DFT results

antipolar Pbca-Hf₀.₅Zr₀.₅O₂ with 6.25% of the host cations replaced by barium and 3.12% of the oxygen sites left vacant to compensate, in-plane cell vectors of the polar phase's (001) plane scaled by 0% biaxial strain, own orientation of lowest energy, one special quasi-random Hf₁₅Zr₁₅Ba₂O₆₂ cell by r²SCAN+rVV10 (remark: not checked against measurements) => smallest pseudocubic lattice constant 5.035 Å, pseudocubic lattice parameter b_pc, with a_pc ≤ b_pc ≤ c_pc 5.118 Å, max(a_pc, b_pc, c_pc) 5.297 Å
initially unpassivated molybdenum (211) surface with bromine adsorbed to an areal density of 16.5 atoms/nm², removal of one surface atom as MoBr5(g), A = 0.97 nm² per surface cell by r²SCAN+rVV10 (remark: not checked against measurements; a rebuilt layer, which a real surface needn't reach; an upper bound) => removal energy of the most easily removed site found, with surface species providing any ligands 2.07 eV